[r²SCAN + one-dimensional multiphonon theory with HSE06 coupling] monoclinic HfO₂ (space group P2₁/c), substitutional niobium impurity at the hafnium site (Nb_Hf), spin magnetic moments of 0 and 1 μB in charge states +1 and 0, respectively (remark: from an extrapolated curve; other routes probably dominate; such values missed their lab check badly, and real capture can be far faster): direct MPE electron capture cross section at room temperature (initial charge +1) = 1.9e-14 cm²
[rev-vdW-DF2] C₂H₄(ads) → CH₂CH(ads) + H(ads) on Si-terminated CoSi₂(111) (remark: not checked against measurements): reaction energy at infinite separation of the adsorbed species = -0.22 eV
[r2SCAN] Gd-doped tetragonal (P42/nmc) Hf₀.₅Zr₀.₅O₂ with Gd on 6.25% of cation sites and compensating vacancies on 1.56% of O sites, lattice-matched to the polar phase's (111) plane under +2% biaxial strain, own minimum-energy orientation, cation disorder from a single Hf₁₅Zr₁₅Gd₂O₆₃ SQS (remark: not checked against measurements; the tetragonal cell is distorted, and is tetragonal only on average): shortest lattice parameter of the pseudocubic cell = 5.130 Å, intermediate pseudo-cubic cell parameter = 5.164 Å, long-axis lattice parameter of the pseudocubic cell = 5.248 Å
[DD-r²SCAN] fluorite CaF₂, hydrogen in an interstitial position (Hᵢ), lowest-energy structure taken separately for each charge (remark: not checked against measurements): elastic dipole P at charge -1, Fermi level at the valence band maximum, with Pij = P δij (positive for expansion of the host) = 4.7 eV
[optB88-vdW//r²SCAN+rVV10] amorphous SiO₂ surface with an OH density of 4.1 nm⁻², reaction Hacac → acac* + H* (by O-H scission, opening one of the surface's Si-O bonds; Hacac = acetylacetone (enol)), simulation cell cross-section 1.45 nm² (remark: not checked against measurements; one patch of a glass that a learned potential made; the slab has a lower form): ΔE, separated reactants → adsorbed products = -1.00 eV
[optB88-vdW//rev-vdW-DF2] the reaction CH3CH(CH3)NC(CH3)NC(CH2)CH3* → CH3CH(CH2)NC(CH3)NC(CH2)CH3* + H* on Cu(111) (remark: the same calculation in rev-vdW-DF2 missed its lab check): intrinsic activation energy of the surface step, from the adsorbed reactant = 1.43 eV
[DD-RSH-CAM] orthorhombic HfZrO₄ (space group Cmmm), chromium in an interstitial position (Crᵢ): distance between Cr and its nearest neighbor O in the +4 charge state = 1.80 Å, distance between Cr and its nearest neighbor O in the +3 charge state = 1.89 Å, distance between Cr and its nearest neighbor O in the +2 charge state = 1.92 Å, distance between Cr and its nearest neighbor O in the +1 charge state = 1.95 Å, distance between Cr and its nearest neighbor O in the 0 charge state = 1.97 Å
[RPBE at r²SCAN's lattice] zircon (ZrSiO₄), complex formed by a substitutional fluorine impurity at the oxygen site and hydrogen in an interstitial position (F_O–Hᵢ), charge -1, C1 symmetry, local vibrational mode: the highest of 4, mainly a stretch of Si-H: harmonic frequency = 2224 cm⁻¹
[HSE06] c-In₂O₃, complex formed by a substitutional carbon impurity at the oxygen site and a substitutional fluorine impurity at the oxygen site (C_O–F_O), lowest-energy structure taken separately for each charge (remark: a charge isn't stable at this strain; not checked against measurements): formation energy relative to the unstrained crystal at +2% biaxial strain in the (001) plane, most stable orientation, defect charge -1, Fermi energy at the valence band edge = -306 meV
[RPBE//rev-vdW-DF2] step in which adsorbed Al(C₂H₅)₃F and adsorbed RuF₄ react to give adsorbed Al(C₂H₅)₂F and adsorbed Ru(C₂H₅)F₄ on Al-terminated RuAl(100) (remark: this method puts whole depositions too far uphill): reaction energy at infinite separation of the adsorbed species = -0.13 eV
[r²SCAN+rVV10//rev-vdW-DF2] decomposition of surface-bound NH₂N to surface-bound NH₂ and nitrogen adatom on Mo(321) (remark: the same calculation in rev-vdW-DF2 missed its lab check): intrinsic activation energy of the surface step, from the adsorbed reactant = 0.56 eV
[scalar-relativistic r²SCAN] an isolated pair of neutral Cu and Ga atoms, lowest electronic state found: energy spacing of the two most stable electronic configurations identified at an interatomic distance of 1.4 Å = 0.02 eV, energy spacing of the two most stable electronic configurations identified at an interatomic distance of 1.5 Å = 0.28 eV, energy spacing of the two most stable electronic configurations identified at an interatomic distance of 1.6 Å = 0.50 eV, energy spacing of the two most stable electronic configurations identified at an interatomic distance of 1.8 Å = 0.84 eV
[RPBE ΔSCF on r²SCAN+rVV10 geometries] clean W(110) surface, C atom (bonded to 2 H and 2 C) of intact adsorbed EtCOOH, adsorbed at an areal density of 0.88/nm² (remark: not checked against measurements): core-level C 1s binding-energy shift (relative to C bonded to 2 H and 2 C in gaseous EtCOOH, after adding the adsorbate-free surface's work function) = -1.63 eV
[HSE06 (relaxed in HSE06)] F_O defect in a-Ga-Zn-O (Ga/Zn = 1/5), O site originally coordinated by four Zn atoms at 1.89, 1.94, 1.96 and 2.19 Å (remark: a learned potential made the glass; not checked against measurements; one site in one model; the ion has left its site, so it's more like an interstitial near a neutral vacancy): Ec − ε(−/+) = -0.15 eV
[PBEsol on rescaled r²SCAN geometries] NiSi2 (space group Fm-3m), free-standing 1.24 nm thick (111) film, 12 atomic layers, both faces Si-terminated and cut 0.78 Å above the next Ni layer, with 8 H atoms/nm² adsorbed in an ordered layer on the top face: density of states at the Fermi energy per conductor atom = 0.297 states/(eV atom)
[PBEsol] β-Si₃N₄(0001) with surface densities of 6.0 nm⁻² for NH₂ and 6.0 nm⁻² for NH, band of the C-H stretch of CH bonded to two C and Hf (8 modes per cell) at the reacting site after the step N-H* + Hf(MeCp)2Me(OMe) → N-Hf(MeCp)2(OMe)* + CH4, supercell cross-section 1.5 nm² (remark: not checked against measurements; the product may have lower forms): infrared intensity I⊥ (per cell, field perpendicular to the surface plane) = 11 km/mol